Simulation summary

NiAs-type titanium monosulfide, (10-10) slab, film 5.6 angstroms in thickness
functional: GGA-PBE
mean distance to the nearest neighbour: 2.423 Å
distance between the film's outermost nuclei: 4.726 Å
shortest distance between two atoms: 2.406 Å

Ti2AuCu (P4mm), (110) slab, film 9.0 angstroms in thickness
functional: GGA-PBEsol
mean distance to the nearest neighbour: 2.591 Å
distance between the film's outermost nuclei: 6.789 Å
shortest distance between two atoms: 2.497 Å

rutile germanium dioxide, (001) slab, film 7.2 angstroms in thickness
functional: GGA-PBEsol
mean distance to the nearest neighbour: 1.831 Å
distance between the film's outermost nuclei: 6.111 Å
shortest distance between two atoms: 1.791 Å

SrF2, (110) film, about 8 Å thick, with Ca for the outermost Sr
functional: GGA-PBEsol
mean distance to the nearest neighbour: 2.317 Å
height between the outermost atoms: 5.881 Å
distance from a replaced site to the nearest atom of the rest of the film: 2.224 Å

Fe2VN3 (P3m1), (11-20) slab, film 4.5 angstroms in thickness
functional: GGA-PBEsol
remark: doubtful
mean distance to the nearest neighbour: 1.775 Å
distance between the film's outermost nuclei: 3.244 Å
shortest distance between two atoms: 1.711 Å

ScInN2, (110)-oriented film, t_film ≈ 9 Å, surface ∥ parent {100}_cubic, outermost Sc → Y
functional: GGA-PBEsol
mean distance to the nearest neighbour: 2.252 Å
height between the outermost atoms: 7.094 Å
distance from a replaced site to the nearest atom of the rest of the film: 2.283 Å

TaNbTc2 (Fm-3m), (110) surface, 6.8 Å film
functional: GGA-PBE
mean distance to the nearest neighbour: 2.695 Å
distance between the film's outermost nuclei: 4.450 Å
shortest distance between two atoms: 2.662 Å

In4AlAs2Sb3 (Cm), (010) surface, 4.5 Å film
functional: GGA-PBEsol
mean distance to the nearest neighbour: 2.600 Å
distance between the film's outermost nuclei: 3.263 Å
shortest distance between two atoms: 2.441 Å

rock-salt tin selenide, (110) slab, film 12.6 angstroms in thickness
functional: r²SCAN
mean distance to the nearest neighbour: 2.776 Å
distance between the film's outermost nuclei: 11.16 Å
shortest distance between two atoms: 2.771 Å

GaN (gallium nitride), (10-10) slab, film 8.3 angstroms in thickness
functional: GGA-PBEsol
mean distance to the nearest neighbour: 1.872 Å
distance between the film's outermost nuclei: 6.390 Å
shortest distance between two atoms: 1.811 Å

Mg2AuCd (Fm-3m), (110) surface, 7.1 Å film
functional: GGA-PBEsol
mean distance to the nearest neighbour: 2.844 Å
distance between the film's outermost nuclei: 5.440 Å
shortest distance between two atoms: 2.754 Å

3R-MoSSe (R3m), two-dimensional (2D) nanosheet, 1L nanosheet
functional: r2SCAN+D3(BJ)
mean distance to the nearest neighbour: 2.447 Å
height between the outermost atoms: 3.212 Å
lattice constant a: 3.237 Å